Computed values

crystal	case	method	remark	avg. bond length (stretching bonds) [Å]
hydroxylated α-cristobalite SiO<sub>2</sub>(101) (single silanols, 4.9 OH/nm²)	band of the C-H stretch of CH3 bonded to N (the lower in wavenumber of 2 such; 4 modes per cell) at the reacting site after the step O-SiMe3* + Sn(NMe2)4 → O-Sn(NMe2)3* + SiMe3(NMe2) (earlier: SiMe3(NMe2) binds at O-H and loses NMe2 as HNMe2), in-plane cell area of 1.6 nm²	PBEsol	the product may have lower forms	1.111